Compound; Case; Functional; Remark; Initial-state O 1s binding-energy shift (relative to its element's mean in the defect-free film) [eV]; Initial-state O 1s binding-energy shift (relative to the same atom without the defect) [eV]
underdense amorphous InGaZnO4 of density 5.24 g/cm³; "O atom (bonded to 1 Ga and 2 Zn; 3.91 Å from the defect) at interstitial H (charge -1; as a hydroxyl; nearest metals Zn at 2.3 Å, Zn at 2.6 Å, In at 2.9 Å, In at 3.0 Å and In at 3.3 Å)"; r2SCAN; "not checked against measurements; a learned potential made the glass; metals trap two of the electrons, and in HSE06 such forms are almost never as stable as charge +1; without the cell's charged background, about 0.2 eV higher per unit of positive charge; with the core hole its sign may differ"; -0.32; -0.01
amorphous In-Ga oxide (In:Ga = 3:1); "O atom (bonded to 2 In and 2 Ga; 3.86 Å from the defect) at an O vacancy holding two H (charge 0; as two H on metals; the missing O was bonded to 3 In; nearest metals In at 1.9 Å, In at 2.1 Å, In at 2.1 Å, In at 3.7 Å and In at 3.7 Å)"; r2SCAN; "not checked against measurements; a learned potential made the glass; with the core hole its sign may differ"; 0.55; 0.12
non-crystalline In–Ga–Zn oxide with [In]:[Ga]:[Zn] = 3:1:2; "O atom (bonded to 2 In and 2 Zn; 3.77 Å from the defect) at interstitial H (charge +1; as a hydroxyl; nearest metals In at 2.6 Å, In at 2.6 Å, In at 2.7 Å, Ga at 2.8 Å and Ga at 2.9 Å)"; r2SCAN; "not checked against measurements; a learned potential made the glass; without the cell's charged background, about 0.2 eV higher per unit of positive charge; with the core hole its sign may differ"; 0.28; 0.17
non-crystalline In–Ga–Zn oxide with [In]:[Ga]:[Zn] = 2:2:1; "O atom (bonded to 1 In, 1 Ga and 1 Zn; 2.84 Å from the defect) at interstitial H (charge +1; as a hydroxyl; nearest metals Ga at 2.5 Å, In at 2.7 Å, Ga at 2.8 Å, Zn at 2.8 Å and In at 2.9 Å)"; r2SCAN; "not checked against measurements; a learned potential made the glass; without the cell's charged background, about 0.2 eV higher per unit of positive charge; with the core hole its sign may differ"; -0.17; -0.04
amorphous In-Ga-Zn oxide (In:Ga:Zn = 3:1:1); "O atom (bonded to 3 In; 3.43 Å from the defect) at interstitial H (charge -1; as a hydroxyl; nearest metals In at 2.5 Å, In at 2.6 Å, In at 2.7 Å, Zn at 2.8 Å and In at 2.8 Å)"; r2SCAN; "not checked against measurements; a learned potential made the glass; metals trap two of the electrons, and in HSE06 such forms are almost never as stable as charge +1; includes a lasting rearrangement of the glass; without the cell's charged background, about 0.2 eV higher per unit of positive charge; with the core hole its sign may differ"; -0.87; -0.05
In-Zn-O in the amorphous phase (In:Zn at. ratio 1:1); "O atom (bonded to 3 In and 1 Zn; 2.04 Å from the defect) at interstitial H (charge -1; as a hydroxyl; nearest metals In at 2.6 Å, In at 2.6 Å, Zn at 2.7 Å, In at 2.7 Å and Zn at 2.7 Å)"; r2SCAN; "not checked against measurements; a learned potential made the glass; the structure isn't a minimum in HSE06; it may ionize in a larger cell; metals trap two of the electrons, and in HSE06 such forms are almost never as stable as charge +1; includes a lasting rearrangement of the glass; without the cell's charged background, about 0.2 eV higher per unit of positive charge; with the core hole its sign may differ"; 0.23; -0.21
non-crystalline In–Ga–Zn oxide with [In]:[Ga]:[Zn] = 1:3:2; "O atom (bonded to 2 In and 2 Ga; 3.89 Å from the defect) at an O vacancy (charge 0; the missing O was bonded to 2 In, 1 Ga and 1 Zn; nearest metals In at 1.8 Å, In at 1.9 Å, Ga at 2.2 Å, Zn at 2.5 Å and Ga at 3.6 Å)"; r2SCAN; "not checked against measurements; a learned potential made the glass; with the core hole its sign may differ"; 0.11; -0.30
non-crystalline In–Ga–Zn oxide with [In]:[Ga]:[Zn] = 4:1:1; "O atom (bonded to 3 In; 2.81 Å from the defect) at interstitial H (charge -1; as H on metal; nearest metals In at 1.8 Å, In at 2.0 Å, In at 2.4 Å, In at 3.2 Å and In at 3.6 Å)"; r2SCAN; "not checked against measurements; a learned potential made the glass; the structure isn't a minimum in HSE06; usually not the lowest form at this charge; includes a lasting rearrangement of the glass; without the cell's charged background, about 0.2 eV higher per unit of positive charge; with the core hole its sign may differ"; -0.58; -0.12
amorphous In-Ga-Zn oxide (In:Ga:Zn = 1:1:2); "O atom (bonded to 2 In and 1 Ga; to 2 In, 1 Ga and 1 Zn without the defect; 3.10 Å from the defect) at an O vacancy holding two H (charge +2; as one H on metal and a hydroxyl; the missing O was bonded to 1 In and 3 Zn; nearest metals Zn at 2.0 Å, Zn at 2.0 Å, In at 2.1 Å, Zn at 2.4 Å and Zn at 3.6 Å)"; r2SCAN; "not checked against measurements; a learned potential made the glass; without the cell's charged background, about 0.2 eV higher per unit of positive charge; with the core hole its sign may differ"; -0.33; -0.04
non-crystalline In–Ga–Zn oxide with [In]:[Ga]:[Zn] = 1:4:1; "O atom (bonded to 3 Ga; 2.68 Å from the defect) at interstitial H (charge -1; as H on metal; nearest metals Ga at 1.6 Å, Ga at 1.7 Å, Ga at 2.9 Å, Ga at 3.1 Å and Ga at 3.2 Å)"; r2SCAN; "not checked against measurements; a learned potential made the glass; usually not the lowest form at this charge; without the cell's charged background, about 0.2 eV higher per unit of positive charge; with the core hole its sign may differ"; 0.03; -0.20
amorphous In-Ga-Zn oxide (In:Ga:Zn = 2:1:2); "O atom (bonded to 2 In, 1 Ga and 1 Zn; 3.45 Å from the defect) at an O vacancy (charge 0; the missing O was bonded to 2 In and 2 Zn; nearest metals In at 2.0 Å, In at 2.2 Å, Zn at 2.6 Å, Zn at 3.1 Å and In at 3.7 Å)"; r2SCAN; "not checked against measurements; a learned potential made the glass; it may ionize in a larger cell; with the core hole its sign may differ"; 0.25; -0.11
non-crystalline In–Ga–Zn oxide with [In]:[Ga]:[Zn] = 5:1:3; "O atom (bonded to 1 Ga and 2 Zn; 3.19 Å from the defect) at interstitial H (charge +1; as a hydroxyl; nearest metals Ga at 2.4 Å, Zn at 2.5 Å, Zn at 2.6 Å, Zn at 3.1 Å and Ga at 3.2 Å)"; r2SCAN; "not checked against measurements; a learned potential made the glass; includes a lasting rearrangement of the glass; without the cell's charged background, about 0.2 eV higher per unit of positive charge; with the core hole its sign may differ"; 0.39; -0.01
In2O3 in the amorphous state; "O atom (bonded to 4 In; to 3 In without the defect; 3.32 Å from the defect) at interstitial H (charge +1; as a hydroxyl; nearest metals In at 2.5 Å, In at 2.6 Å, In at 2.7 Å, In at 2.7 Å and In at 2.7 Å)"; r2SCAN; "not checked against measurements; a learned potential made the glass; without the cell's charged background, about 0.2 eV higher per unit of positive charge; with the core hole its sign may differ"; -0.12; -0.26
Ga-Zn-O in the amorphous phase (Ga:Zn at. ratio 1:2); "O atom (bonded to 1 Ga and 2 Zn; to 1 Ga and 3 Zn without the defect; 2.85 Å from the defect) at an O vacancy (charge +2; the missing O was bonded to 1 Ga and 2 Zn; nearest metals Zn at 2.5 Å, Zn at 2.5 Å, Ga at 2.9 Å, Ga at 3.1 Å and Ga at 3.4 Å)"; r2SCAN; "not checked against measurements; a learned potential made the glass; includes a lasting rearrangement of the glass; without the cell's charged background, about 0.2 eV higher per unit of positive charge; with the core hole its sign may differ"; 0.26; 0.25
non-crystalline In–Ga–Zn oxide with [In]:[Ga]:[Zn] = 2:1:1; "O atom (bonded to 2 In and 2 Zn; 3.80 Å from the defect) at an O vacancy holding two H (charge +2; as one H on metal and a hydroxyl; the missing O was bonded to 2 In and 2 Zn; nearest metals Zn at 1.9 Å, In at 2.2 Å, In at 2.2 Å, Zn at 2.6 Å and Zn at 3.5 Å)"; r2SCAN; "not checked against measurements; a learned potential made the glass; without the cell's charged background, about 0.2 eV higher per unit of positive charge; with the core hole its sign may differ"; 0.22; 0.11
amorphous In-Ga-Zn oxide (In:Ga:Zn = 1:1:4); "O atom (bonded to 1 In, 1 Ga and 1 Zn; 1.95 Å from the defect) at interstitial H (charge -1; as a hydroxyl; nearest metals Zn at 2.4 Å, Zn at 2.5 Å, Ga at 2.5 Å, Ga at 2.8 Å and In at 3.2 Å)"; r2SCAN; "not checked against measurements; a learned potential made the glass; it may ionize in a larger cell; metals trap two of the electrons, and in HSE06 such forms are almost never as stable as charge +1; includes a lasting rearrangement of the glass; without the cell's charged background, about 0.2 eV higher per unit of positive charge; with the core hole its sign may differ"; -0.30; -0.27